Relaxed structures from a DFT study of these cases, among others:
- MoF6 adsorbed on a full inhibitor layer of butanal (bound by butanal → C4H7O* + ½ H2; 5.9 per nm²) on bare Mo(110)
- the reaction [C4H7O]* + MoF6 → F* + [C4H7O]MoF5* at a full inhibitor layer of butanal (bound by butanal → C4H7O* + ½ H2; 5.9 per nm²) on bare Mo(110)
- the reaction MoF6 → MoF5* + F* at a full inhibitor layer of butanal (bound by butanal → C4H7O* + ½ H2; 5.9 per nm²) on bare Mo(110)
- the reaction MoF6 → MoF4* + F* + F* at a full inhibitor layer of butanal (bound by butanal → C4H7O* + ½ H2; 5.9 per nm²) on bare Mo(110)
- MoF6 adsorbed on a full inhibitor layer of butanal (bound by butanal → C4H7O* + ½ H2; 5.9 per nm²), less one molecule per cell, on bare Mo(110)
- the reaction MoF6 → MoF4* + F* + F* at a full inhibitor layer of butanal (bound by butanal → C4H7O* + ½ H2; 5.9 per nm²), less one molecule per cell, on bare Mo(110)
- the reaction MoF6 → MoF6* (between the inhibitors) at a full inhibitor layer of butanal (bound by butanal → C4H7O* + ½ H2; 5.9 per nm²), less one molecule per cell, on bare Mo(110)
- the reaction MoF6 → MoF5* + F* at a full inhibitor layer of butanal (bound by butanal → C4H7O* + ½ H2; 5.9 per nm²), less one molecule per cell, on bare Mo(110)

They can include metastable forms and reference structures, such as a clean host or a free molecule. Learned potentials proposed many of the starting structures, and made any amorphous part.

A slab (C36F6H63Mo89O9, net moment 2.1 μB), relaxed in r2SCAN+rVV10 with the first 44 atoms held:
203
Lattice="12.9631 0 0 -6.1003 11.8623 0 0 0 30" pbc="T T F"
Mo 6.482 0 6
Mo 9.15 0.539 6
Mo 11.819 1.078 6
Mo 1.525 1.618 6
Mo 4.194 2.157 6
Mo 6.863 2.696 6
Mo 9.532 3.235 6
Mo -0.762 3.774 6
Mo 1.906 4.314 6
Mo 4.575 4.853 6
Mo 7.244 5.392 6
Mo -3.05 5.931 6
Mo -0.381 6.47 6
Mo 2.288 7.01 6
Mo 4.957 7.549 6
Mo 7.625 8.088 6
Mo -2.669 8.627 6
Mo 0 9.166 6
Mo 2.669 9.706 6
Mo 5.338 10.245 6
Mo -4.957 10.784 6
Mo -2.288 11.323 6
Mo 0 0 8.223
Mo 2.669 0.539 8.223
Mo 5.338 1.078 8.223
Mo 8.007 1.618 8.223
Mo 10.676 2.157 8.223
Mo 0.381 2.696 8.223
Mo 3.05 3.235 8.223
Mo 5.719 3.774 8.223
Mo 8.388 4.314 8.223
Mo -1.906 4.853 8.223
Mo 0.763 5.392 8.223
Mo 3.431 5.931 8.223
Mo 6.1 6.47 8.223
Mo 8.769 7.01 8.223
Mo -1.525 7.549 8.223
Mo 1.144 8.088 8.223
Mo 3.813 8.627 8.223
Mo 6.482 9.166 8.223
Mo -3.813 9.706 8.223
Mo -1.144 10.245 8.223
Mo 1.525 10.784 8.223
Mo 4.194 11.323 8.223
Mo 9.563 3.224 10.368
Mo 9.911 5.922 10.437
Mo 4.959 7.539 10.423
Mo -0.01 9.163 10.418
Mo 5.315 10.239 10.415
Mo -4.962 10.77 10.436
Mo -2.3 11.32 10.441
Mo 0.367 11.852 10.439
Mo 9.112 0.532 10.472
Mo 11.838 1.064 10.46
Mo 1.525 1.605 10.506
Mo 4.182 2.158 10.453
Mo 6.863 2.693 10.496
Mo -0.744 3.772 10.455
Mo 1.899 4.291 10.528
Mo 4.576 4.857 10.501
Mo 7.249 5.412 10.476
Mo -0.366 6.479 10.484
Mo 2.283 7.006 10.455
Mo 7.618 8.088 10.47
Mo -2.694 8.603 10.481
Mo 2.648 9.676 10.459
Mo 10.687 2.221 12.442
Mo 2.623 0.52 12.573
Mo 5.335 1.007 12.62
Mo 7.989 1.729 12.643
Mo 5.653 3.802 12.607
Mo 8.476 4.255 12.583
Mo 0.774 5.354 12.588
Mo 3.43 6.009 12.623
Mo -1.462 7.588 12.564
Mo 3.701 8.647 12.559
Mo 6.45 9.103 12.555
Mo -3.822 9.69 12.635
Mo -1.212 10.175 12.615
Mo 1.448 10.691 12.606
Mo 12.838 0.026 12.688
Mo -1.952 4.79 12.656
Mo 6.13 6.545 12.659
Mo 4.201 11.305 12.66
Mo 3.157 3.181 12.752
Mo 8.855 6.887 12.769
Mo 0.463 2.481 12.896
Mo 1.048 8.041 12.897
O 7.107 0.411 14.029
O 10.148 1.02 14.086
O -0.319 4.319 14.131
F 2.292 4.897 14.057
O 3.02 10.23 14.107
O -2.379 6.498 14.16
O 2.113 2.243 14.342
O 6.334 5.048 14.313
O -4.121 8.455 14.258
C 11.256 0.291 14.509
F 4.456 3.429 14.496
C 7.731 4.876 14.53
C 7.652 9.077 14.549
H -0.512 10.455 14.521
C -1.11 11.437 14.577
C 5.91 0.653 14.696
C -0.418 0.98 14.711
C 8.103 3.463 14.711
F 4.215 6.289 14.654
C 6.485 8.23 14.68
O 1.215 7.822 14.799
H -0.612 2.05 14.896
H 7.221 2.863 14.949
H 6.779 7.217 14.971
H 5.126 9.766 15.158
H 7.789 9.905 15.231
H 8.1 5.594 15.262
H 4.876 11.483 15.321
H 3.191 0.337 15.441
C -0.353 4.814 15.419
H 4.48 8.169 15.39
H -2.845 10.457 15.354
H 5.95 1.39 15.493
H 10.027 3.952 15.466
H 0 5.835 15.499
C -2.535 6.668 15.516
C 5.367 8.781 15.543
C 2.785 10.247 15.467
H 9.643 2.278 15.644
H -1.796 8.601 15.621
C -2.245 11.345 15.571
C 2.078 2.668 15.651
C 9.212 3.273 15.723
H 8.683 0.452 15.824
C 0.271 0.326 15.913
H 1.354 0.389 15.865
H 1.161 3.184 15.902
Mo 5.035 4.862 15.925
H 2.774 9.258 15.897
H 6.881 11.132 15.87
H -2.988 5.816 16.007
C 1.394 7.467 16.085
H 2.091 6.646 16.244
C -2.233 7.778 16.179
C 2.569 11.314 16.237
H 3.943 1.999 16.366
H -1.181 3.143 16.382
C -0.812 4.156 16.483
C 3.008 2.488 16.592
F 5.77 3.323 16.8
F 6.34 5.961 16.828
H 0.144 8.95 16.77
C 5.619 8.899 17.048
C -1.741 11.294 17.012
C 0.775 8.122 17.078
H 11.643 0.94 17.25
C 8.749 3.507 17.16
F 3.809 5.581 17.162
H -4.077 9.554 17.209
H -1.064 10.45 17.153
H 4.911 0.336 17.273
C -0.232 0.845 17.255
H 8.318 4.501 17.304
H 8.205 7.931 17.312
H 6.441 9.581 17.275
H 7.971 2.793 17.435
H 0.194 1.817 17.497
H 5.841 7.93 17.491
H 4.72 9.298 17.525
C -2.619 7.985 17.611
C -4.012 8.601 17.74
H -2.568 11.19 17.715
C 2.274 11.162 17.696
C -0.991 4.814 17.814
H 9.582 3.383 17.855
H -2.029 5.162 17.864
H -0.377 5.714 17.856
H 2.254 10.099 17.945
H 1.266 11.55 17.894
C 2.791 2.945 18.002
H 1.864 3.523 18.036
H 0.031 0.156 18.062
H -2.617 7.031 18.143
H -1.885 8.621 18.112
H 9.448 1.076 18.348
H 3.583 3.639 18.289
C 0.864 7.866 18.547
H 4.258 11.435 18.532
C 9.366 0.019 18.609
H 1.824 5.915 18.558
H 2.938 7.253 18.716
H 2.034 1.05 18.791
H -4.271 8.778 18.786
H -0.115 7.513 18.901
C 2.764 1.821 19.039
H -1.389 3.039 19.006
C -0.762 3.933 19.039
C 1.946 6.903 19.004
H 3.743 1.346 19.119
H 0.273 3.605 19.134
H 0.992 8.831 19.056
H 2.946 11.819 19.651
H -1.018 4.483 19.946
H 2.513 2.223 20.023
H 1.92 6.79 20.089

A slab (C36F6H63Mo89O9), relaxed in r2SCAN+rVV10 with the first 44 atoms held:
203
Lattice="12.9631 0 0 -6.1003 11.8623 0 0 0 30" pbc="T T F"
Mo 6.482 0 6
Mo 9.15 0.539 6
Mo 11.819 1.078 6
Mo 1.525 1.618 6
Mo 4.194 2.157 6
Mo 6.863 2.696 6
Mo 9.532 3.235 6
Mo -0.762 3.774 6
Mo 1.906 4.314 6
Mo 4.575 4.853 6
Mo 7.244 5.392 6
Mo -3.05 5.931 6
Mo -0.381 6.47 6
Mo 2.288 7.01 6
Mo 4.957 7.549 6
Mo 7.625 8.088 6
Mo -2.669 8.627 6
Mo 0 9.166 6
Mo 2.669 9.706 6
Mo 5.338 10.245 6
Mo -4.957 10.784 6
Mo -2.288 11.323 6
Mo 0 0 8.223
Mo 2.669 0.539 8.223
Mo 5.338 1.078 8.223
Mo 8.007 1.618 8.223
Mo 10.676 2.157 8.223
Mo 0.381 2.696 8.223
Mo 3.05 3.235 8.223
Mo 5.719 3.774 8.223
Mo 8.388 4.314 8.223
Mo -1.906 4.853 8.223
Mo 0.763 5.392 8.223
Mo 3.431 5.931 8.223
Mo 6.1 6.47 8.223
Mo 8.769 7.01 8.223
Mo -1.525 7.549 8.223
Mo 1.144 8.088 8.223
Mo 3.813 8.627 8.223
Mo 6.482 9.166 8.223
Mo -3.813 9.706 8.223
Mo -1.144 10.245 8.223
Mo 1.525 10.784 8.223
Mo 4.194 11.323 8.223
Mo 11.817 1.069 10.448
Mo 1.524 1.596 10.423
Mo 4.173 2.161 10.412
Mo 9.533 3.236 10.382
Mo 1.877 4.299 10.446
Mo 0.005 9.179 10.413
Mo 5.318 10.224 10.445
Mo -4.953 10.772 10.392
Mo -2.288 11.316 10.442
Mo 6.469 0.001 10.485
Mo 9.121 0.518 10.485
Mo 6.848 2.698 10.515
Mo -0.76 3.774 10.462
Mo 4.581 4.86 10.499
Mo 7.248 5.402 10.458
Mo 9.904 5.919 10.479
Mo -0.396 6.456 10.481
Mo 2.293 7.029 10.469
Mo 4.974 7.548 10.504
Mo 7.624 8.073 10.469
Mo -2.664 8.611 10.468
Mo 2.691 9.702 10.49
Mo 2.647 0.478 12.524
Mo 10.631 2.194 12.49
Mo 3.417 5.922 12.522
Mo 12.924 0.051 12.563
Mo 2.919 3.174 12.646
Mo 5.649 3.829 12.586
Mo 8.422 4.282 12.638
Mo 0.865 5.328 12.63
Mo 8.73 6.98 12.64
Mo -1.398 7.566 12.641
Mo 1.009 7.999 12.636
Mo 6.548 9.124 12.59
Mo -3.805 9.688 12.618
Mo -1.119 10.201 12.616
Mo 5.2 1.022 12.697
Mo 7.97 1.694 12.653
Mo 0.4 2.633 12.703
Mo -1.956 4.756 12.709
Mo 1.585 10.746 12.692
Mo 4.28 11.336 12.725
Mo 6.238 6.459 12.802
Mo 3.638 8.729 12.789
F 4.531 2.741 14.032
F 4.434 6.973 13.986
O -0.231 4.301 14.135
O 2.648 4.719 14.11
O 7.361 0.37 14.166
O 10.493 0.974 14.235
O -2.197 6.377 14.19
O -3.858 8.422 14.241
O 2.119 7.976 14.307
O 3.146 10.38 14.282
C 11.69 0.343 14.496
C -0.061 1.163 14.518
O 6.081 4.967 14.496
C 7.932 9.08 14.53
H -0.453 10.383 14.524
C 7.489 4.727 14.621
C -0.957 11.411 14.612
C 6.106 0.591 14.676
H -0.394 2.2 14.688
C 7.882 3.331 14.682
C 6.721 8.282 14.683
H 6.983 2.73 14.769
H 6.98 7.245 14.962
H -4.896 9.895 15.243
H -4.522 11.802 15.153
H 7.949 5.416 15.323
H 5.517 11.499 15.308
H 6.042 1.361 15.44
H 9.905 3.358 15.361
H -2.814 10.705 15.399
C 1 0.781 15.539
C -0.2 4.595 15.486
C 2.968 4.788 15.498
C -2.599 6.326 15.497
H 5.754 9.952 15.488
H 1.698 1.62 15.596
H 9.099 1.84 15.579
H 4.789 8.513 15.612
C 3.162 10.743 15.613
C 8.954 2.915 15.674
H 0.308 5.53 15.709
C 2.04 7.943 15.65
C 5.797 8.894 15.718
C -2.021 11.4 15.688
H 3.63 0.532 15.752
H 3.401 2.744 15.844
H 9.954 5.362 15.772
H -0.039 7.839 15.81
H 2.51 5.683 15.915
H 1.121 10.618 16.037
H 4.144 10.949 16.002
H 3.006 7.966 16.133
H -2.155 8.287 16.071
H -1.328 2.963 16.194
C 3.1 3.662 16.344
C 0.906 7.863 16.348
C -0.794 3.875 16.439
C -2.574 7.331 16.374
C 2.107 10.866 16.406
F 5.728 3.09 16.486
Mo 4.977 4.827 16.47
F 4.527 6.643 16.575
C 0.483 0.443 16.935
H 6.737 11.4 16.944
H -0.959 10.04 17.003
C 8.681 3.24 17.14
F 6.723 5.479 17.08
C -1.47 11.004 17.055
C 6.284 8.714 17.154
H -0.126 1.254 17.336
H 1.348 3.071 17.349
H 8.559 4.305 17.321
H 7.195 9.289 17.334
H 6.484 7.666 17.374
H -0.76 11.747 17.423
H 7.764 2.766 17.486
H 1.313 0.28 17.625
C 2.349 3.416 17.623
H 8.83 7.96 17.624
H 10.169 0.588 17.661
C -3.29 7.263 17.686
H 9.507 2.871 17.752
C -0.918 4.372 17.847
H 9.21 6.279 17.805
C 0.874 7.873 17.843
H -2.277 10.917 17.787
C 2.187 11.382 17.807
H 7.66 0.42 17.864
H 3.198 1.45 17.932
H -1.882 4.892 17.919
H 5.527 9.062 17.861
H -0.154 5.132 18.029
H 2.212 4.349 18.176
H 0.226 7.064 18.191
H 0.359 8.784 18.179
F 4.548 4.835 18.3
H 2.742 6.845 18.302
H 2.888 8.594 18.256
H 4.22 10.831 18.349
C 3.582 11.717 18.31
C 3.021 2.366 18.501
C 2.224 7.775 18.542
H 1.71 10.664 18.486
H 11.366 2.516 18.757
H -1.991 8.59 18.821
H 3.981 2.715 18.874
C -0.874 3.313 18.944
C -2.48 7.621 18.93
H 0.111 2.855 19.036
H -1.707 6.88 19.136
H 9.637 0.278 19.315
H 2.394 2.107 19.358
H 2.092 7.816 19.625
H -3.135 7.672 19.802
H -1.124 3.761 19.907

A slab (C36F6H63Mo89O9, net moment 0.7 μB), relaxed in r2SCAN+rVV10 with the first 44 atoms held:
203
Lattice="12.9631 0 0 -6.1003 11.8623 0 0 0 30" pbc="T T F"
Mo 6.482 0 6
Mo 9.15 0.539 6
Mo 11.819 1.078 6
Mo 1.525 1.618 6
Mo 4.194 2.157 6
Mo 6.863 2.696 6
Mo 9.532 3.235 6
Mo -0.762 3.774 6
Mo 1.906 4.314 6
Mo 4.575 4.853 6
Mo 7.244 5.392 6
Mo -3.05 5.931 6
Mo -0.381 6.47 6
Mo 2.288 7.01 6
Mo 4.957 7.549 6
Mo 7.625 8.088 6
Mo -2.669 8.627 6
Mo 0 9.166 6
Mo 2.669 9.706 6
Mo 5.338 10.245 6
Mo -4.957 10.784 6
Mo -2.288 11.323 6
Mo 0 0 8.223
Mo 2.669 0.539 8.223
Mo 5.338 1.078 8.223
Mo 8.007 1.618 8.223
Mo 10.676 2.157 8.223
Mo 0.381 2.696 8.223
Mo 3.05 3.235 8.223
Mo 5.719 3.774 8.223
Mo 8.388 4.314 8.223
Mo -1.906 4.853 8.223
Mo 0.763 5.392 8.223
Mo 3.431 5.931 8.223
Mo 6.1 6.47 8.223
Mo 8.769 7.01 8.223
Mo -1.525 7.549 8.223
Mo 1.144 8.088 8.223
Mo 3.813 8.627 8.223
Mo 6.482 9.166 8.223
Mo -3.813 9.706 8.223
Mo -1.144 10.245 8.223
Mo 1.525 10.784 8.223
Mo 4.194 11.323 8.223
Mo 11.817 1.069 10.447
Mo 1.524 1.597 10.425
Mo 4.172 2.16 10.411
Mo 9.534 3.237 10.382
Mo 1.877 4.299 10.449
Mo 0.004 9.179 10.412
Mo 5.317 10.224 10.445
Mo -4.953 10.772 10.392
Mo -2.288 11.317 10.442
Mo 6.469 0 10.484
Mo 9.12 0.518 10.484
Mo 6.848 2.697 10.512
Mo -0.76 3.774 10.463
Mo 4.581 4.861 10.499
Mo 7.248 5.402 10.458
Mo 9.905 5.921 10.477
Mo -0.397 6.456 10.48
Mo 2.292 7.029 10.471
Mo 4.974 7.549 10.503
Mo 7.624 8.074 10.469
Mo -2.664 8.612 10.467
Mo 2.69 9.702 10.489
Mo 2.644 0.479 12.525
Mo 10.63 2.194 12.488
Mo 3.418 5.923 12.524
Mo 12.923 0.05 12.563
Mo 5.65 3.83 12.585
Mo 8.425 4.282 12.629
Mo 0.87 5.325 12.638
Mo 8.733 6.976 12.642
Mo -1.398 7.564 12.64
Mo 1.008 7.998 12.636
Mo 6.549 9.125 12.59
Mo -3.805 9.686 12.619
Mo -1.12 10.201 12.614
Mo 5.196 1.025 12.696
Mo 7.969 1.697 12.652
Mo 0.397 2.63 12.705
Mo 2.92 3.178 12.652
Mo -1.952 4.756 12.709
Mo 1.585 10.746 12.691
Mo 4.277 11.336 12.724
Mo 6.241 6.457 12.801
Mo 3.635 8.731 12.79
F 4.532 2.739 14.025
F 4.437 6.983 13.977
O -0.236 4.299 14.133
O 2.639 4.723 14.1
O 7.345 0.375 14.16
O 10.49 0.976 14.231
O -2.204 6.377 14.186
O -3.858 8.421 14.241
O 2.116 7.981 14.302
O 3.141 10.385 14.278
C 11.685 0.343 14.495
C -0.064 1.159 14.518
O 6.083 4.977 14.461
C 7.933 9.076 14.534
H -0.459 10.381 14.521
C 7.481 4.735 14.615
C -0.964 11.409 14.615
C 6.094 0.587 14.683
H -0.392 2.197 14.69
C 7.87 3.338 14.673
C 6.721 8.281 14.683
H 6.967 2.744 14.768
H 6.972 7.243 14.964
H -4.894 9.892 15.245
H -4.529 11.793 15.153
H 7.93 5.419 15.328
H 5.509 11.499 15.307
H 6.026 1.367 15.439
H 9.893 3.364 15.355
H -2.821 10.696 15.398
C 0.994 0.772 15.541
C -0.212 4.592 15.486
C 2.955 4.781 15.509
C -2.607 6.324 15.494
H 5.757 9.955 15.485
H 1.693 1.608 15.604
H 9.087 1.845 15.567
C 2.035 7.942 15.648
H 4.788 8.516 15.608
C 3.157 10.745 15.611
C 8.941 2.92 15.664
H 0.296 5.526 15.711
C 5.795 8.897 15.715
C -2.03 11.393 15.688
H 3.62 0.525 15.754
H 3.389 2.725 15.832
H 9.942 5.36 15.766
H -0.046 7.861 15.797
H 2.462 5.657 15.924
H 1.115 10.623 16.03
H 4.139 10.944 16.003
H 3.001 7.942 16.131
H -2.159 8.282 16.074
H -1.343 2.959 16.188
C 3.083 3.638 16.337
C 0.897 7.873 16.339
C -0.81 3.872 16.435
C -2.582 7.327 16.373
C 2.1 10.869 16.401
F 5.71 3.066 16.475
Mo 4.944 4.821 16.481
F 4.512 6.657 16.554
C 0.47 0.429 16.934
H 6.727 11.386 16.939
H -0.961 10.038 17.004
C 8.662 3.242 17.13
F 6.713 5.486 17.082
C -1.479 10.999 17.056
C 6.278 8.711 17.151
H -0.14 1.24 17.333
H 1.322 3.037 17.337
H 8.528 4.306 17.311
H 7.192 9.283 17.335
H 6.47 7.661 17.367
H -0.775 11.747 17.425
H 7.744 2.763 17.469
H 1.299 0.267 17.626
C 2.322 3.385 17.609
H 8.819 7.954 17.62
H 10.157 0.59 17.664
H 9.487 2.877 17.744
C -3.301 7.257 17.683
C -0.936 4.365 17.844
H 9.198 6.275 17.8
C 0.861 7.87 17.835
H -2.286 10.907 17.786
C 2.176 11.382 17.804
H 7.649 0.419 17.86
H 3.178 1.423 17.923
H -1.9 4.886 17.915
H 5.521 9.062 17.857
H -0.172 5.123 18.029
H 2.183 4.318 18.164
H 0.211 7.057 18.172
H 0.344 8.778 18.177
F 4.518 4.814 18.311
H 2.728 6.838 18.288
H 2.873 8.587 18.255
H 4.208 10.83 18.348
C 3.57 11.716 18.31
C 2.995 2.339 18.491
C 2.209 7.765 18.535
H 1.698 10.662 18.479
H 11.345 2.507 18.748
H -2.004 8.586 18.821
H 3.954 2.694 18.864
C -0.894 3.303 18.938
C -2.492 7.615 18.928
H 0.09 2.845 19.031
H -1.718 6.876 19.134
H 9.622 0.274 19.315
H 2.368 2.078 19.347
H 2.075 7.798 19.617
H -3.149 7.664 19.799
H -1.147 3.749 19.902

A slab (C32F6H56Mo89O8), relaxed in r2SCAN+rVV10 with the first 44 atoms held:
191
Lattice="12.9631 0 0 -6.1003 11.8623 0 0 0 30" pbc="T T F"
Mo 6.482 0 6
Mo 9.15 0.539 6
Mo 11.819 1.078 6
Mo 1.525 1.618 6
Mo 4.194 2.157 6
Mo 6.863 2.696 6
Mo 9.532 3.235 6
Mo -0.762 3.774 6
Mo 1.906 4.314 6
Mo 4.575 4.853 6
Mo 7.244 5.392 6
Mo -3.05 5.931 6
Mo -0.381 6.47 6
Mo 2.288 7.01 6
Mo 4.957 7.549 6
Mo 7.625 8.088 6
Mo -2.669 8.627 6
Mo 0 9.166 6
Mo 2.669 9.706 6
Mo 5.338 10.245 6
Mo -4.957 10.784 6
Mo -2.288 11.323 6
Mo 0 0 8.223
Mo 2.669 0.539 8.223
Mo 5.338 1.078 8.223
Mo 8.007 1.618 8.223
Mo 10.676 2.157 8.223
Mo 0.381 2.696 8.223
Mo 3.05 3.235 8.223
Mo 5.719 3.774 8.223
Mo 8.388 4.314 8.223
Mo -1.906 4.853 8.223
Mo 0.763 5.392 8.223
Mo 3.431 5.931 8.223
Mo 6.1 6.47 8.223
Mo 8.769 7.01 8.223
Mo -1.525 7.549 8.223
Mo 1.144 8.088 8.223
Mo 3.813 8.627 8.223
Mo 6.482 9.166 8.223
Mo -3.813 9.706 8.223
Mo -1.144 10.245 8.223
Mo 1.525 10.784 8.223
Mo 4.194 11.323 8.223
Mo 1.518 1.587 10.44
Mo 4.174 2.167 10.429
Mo 9.542 3.226 10.379
Mo 9.895 5.91 10.412
Mo 2.297 7.028 10.447
Mo -2.649 8.616 10.44
Mo 0.004 9.189 10.403
Mo -4.956 10.77 10.422
Mo 6.471 0.003 10.452
Mo 9.131 0.521 10.487
Mo 11.825 1.068 10.461
Mo 6.873 2.693 10.495
Mo -0.749 3.768 10.469
Mo 1.897 4.305 10.48
Mo 4.602 4.855 10.493
Mo 7.247 5.388 10.493
Mo -0.374 6.463 10.473
Mo 4.962 7.553 10.495
Mo 7.639 8.098 10.457
Mo 2.675 9.724 10.465
Mo 5.321 10.228 10.466
Mo -2.305 11.323 10.456
Mo 10.632 2.153 12.519
Mo -1.515 7.537 12.507
Mo -0.02 0.083 12.624
Mo 2.687 0.524 12.588
Mo 7.961 1.757 12.621
Mo 2.953 3.155 12.579
Mo -1.923 4.761 12.612
Mo 3.42 5.95 12.611
Mo 8.818 6.991 12.614
Mo 1.131 8.026 12.615
Mo -1.149 10.201 12.569
Mo 5.288 1.107 12.657
Mo 5.572 3.814 12.708
Mo 8.519 4.313 12.672
Mo 0.765 5.439 12.694
Mo 6.26 6.549 12.693
Mo 6.543 9.111 12.652
Mo -3.826 9.633 12.685
Mo 1.513 10.731 12.661
Mo 4.248 11.363 12.726
Mo 0.407 2.672 12.769
Mo 3.72 8.598 12.76
O 7.035 0.458 14.033
O 3.895 4.303 14.041
O -0.409 4.353 14.123
O 3.067 10.432 14.219
O 10.418 0.947 14.277
O 6.316 5.097 14.25
O 3.624 7.169 14.343
O -3.833 8.303 14.33
C 11.616 0.307 14.532
H -0.756 10.517 14.48
C -1.249 11.567 14.492
C -0.147 1.15 14.639
C 7.621 4.748 14.624
C 1.177 6.963 14.619
C 2.394 7.755 14.589
C 7.951 8.978 14.609
C 5.847 0.702 14.713
H -0.527 2.187 14.741
H 6.813 2.857 14.667
C 7.817 3.304 14.69
C 6.704 8.212 14.72
H 1.434 5.897 14.81
H 6.965 7.149 14.836
H -3.388 11.525 14.804
H 2.463 8.555 15.32
H -4.868 9.771 15.344
H 5.441 11.396 15.292
C 3.84 4.426 15.415
H -2.51 5.027 15.405
H 8.045 5.395 15.393
H 0.037 8.583 15.419
C -2.45 11.608 15.399
C -0.536 4.421 15.496
H -0.82 7.065 15.455
H 5.901 1.346 15.586
H 2.27 3.106 15.59
C 0.164 7.516 15.621
C 2.998 10.707 15.563
H 8.649 1.626 15.725
H 4.794 8.38 15.74
H 1.638 1.335 15.834
C 8.608 2.71 15.846
H 9.648 3.041 15.827
H 4.574 5.117 15.802
H 0.94 10.466 15.79
H 3.624 0.714 15.905
C 0.679 0.825 15.878
C 5.841 8.622 15.91
H -2.496 9.505 15.938
H -5.19 11.618 15.884
H 0.377 4.177 16.031
H 5.905 9.708 16.034
H 3.951 10.915 16.027
C 2.939 3.77 16.136
C -1.682 4.767 16.071
C 1.879 10.695 16.283
C -2.435 10.48 16.427
H -1.512 10.526 17.008
H 6.236 6.855 17.104
C 0.616 7.324 17.066
H -3.26 10.58 17.135
C -0.033 1.182 17.182
H -0.299 2.241 17.211
H 6.901 2.717 17.202
C 7.946 3.04 17.187
H 1.589 7.791 17.231
C 6.323 7.942 17.191
H 12.003 0.613 17.298
H 0.716 6.264 17.31
H 7.959 4.113 17.397
H 9.269 6.114 17.372
H 7.371 8.178 17.394
C -1.929 4.865 17.539
C 2.785 3.88 17.617
H -2.209 7.026 17.617
C 1.808 11.044 17.731
H 7.23 0.037 17.83
H 1.741 4.137 17.845
H -0.088 7.774 17.77
H 9.719 0.362 17.911
F 5.081 1.202 17.857
H 10.475 3.982 17.869
H 3.575 5.887 17.858
C -2.736 6.113 17.898
H 0.606 0.966 18.04
H 8.448 2.531 18.013
H 2.928 2.89 18.062
H 4.759 4.598 18.143
H -0.981 4.846 18.086
H 5.733 8.253 18.056
C 3.714 4.886 18.278
H 1.302 10.237 18.274
H 3.825 10.529 18.371
C 3.132 11.375 18.399
H -2.943 6.151 18.967
F 2.941 0.519 19.162
H 3.528 4.929 19.35
F -1.028 10.81 19.266
H 2.965 11.642 19.443
Mo 4.733 0.744 19.669
F 6.545 0.998 20.027
F 4.403 2.536 20.046
F 4.365 0.283 21.417
